Q: What does r2SCAN give for VCr<sub>2</sub>O<sub>5</sub> (space group Cc, #9)?
A: The V/N is 9.9 Å3/atom.